Simulation summary

Al₅GaY₂ [I4/mmm] / r²SCAN / formation energy from the elements: -0.45 eV atom⁻¹
La2ZnGaSiAsO2 [R3m] / r²SCAN / formation energy from the elements: -1.89 eV atom⁻¹
CoCaO₃ [Pnma] / r²SCAN / K0: 189 GPa
rock-salt InP [Fm-3m], (100) surface / r²SCAN / electron work function: 4.71 eV; vs experimental value: InP (F-43m): work function = 4.65 eV ((100) face, cleaned and annealed surface, UV photoemission)
Mg₃Li₄Te₃I₄ [R3], temperature: 300 / Boltzmann equation in PET-MAD, on a structure that the potential relaxed and DFT didn't / mean lattice thermal conductivity κL at room temperature (BTE, machine learning potential): 2.10 W m-1 K-1 / κph at room temperature along the most thermally conductive direction, from the BTE using a machine learning potential (MLP): 2.17 W m-1 K-1 / lattice thermal conductivity along the least conductive direction at room temperature (BTE, machine-learned potential): 2.06 W m-1 K-1 / anisotropy factor κ_lat(max)/κ_lat(min) at room temperature from the BTE with MLIP force constants: 1.05 / MLIP-BTE average κ_lat at room temperature with no isotope scattering: 2.11 W m-1 K-1 / MLIP-BTE average phonon linewidth normalized by frequency at room temperature: 3.14 %
SrBiO2Br [Pnma] / HSE06+D3 / net magnetic moment μ: 0.00 μB/atom
In₆Cu₃TlSiTe₁₃ [P1] / r²SCAN+rVV10 / modulus of elasticity in tension: 35 GPa
Ge3SiS8 [P-4m2] / r²SCAN+rVV10 / formation energy from the elements: -0.45 eV atom⁻¹